Calculations on iridium diffusion via vacancies in MoN (Pnma, #62) (substituting for Mo, with an Mo vacancy partner, cell setting b < c < a) with r2SCAN (remark: this method missed its lab check; the perfect host can distort, which makes this less sure) yield a Q at fixed vacancy concentration of 2.12 eV. Calculations on the (Mg_Al + v_O) complex in theta-Al2O3 (charge 0, spin 1/2, on the O site with 3 Al at a mean 1.83 Å and the Al site with 6 O at a mean 1.93 Å, about C1 symmetry, nucleus: O with 3 Al at 1.80 to 1.95 Å and 1 Mg at 2.10 Å, 4.24 Å from the atom with the most spin) with HSE06 (remark: this charge is never the stable one) yield a smallest-magnitude principal value of the ¹⁷O hyperfine tensor of -12.8 MHz, a ¹⁷O principal hyperfine coupling constant (middle by magnitude) of -12.8 MHz, a principal component of A(¹⁷O) with the largest absolute value of -20.1 MHz and a core-polarization contribution to the ¹⁷O isotropic hyperfine coupling constant of 1.56 MHz.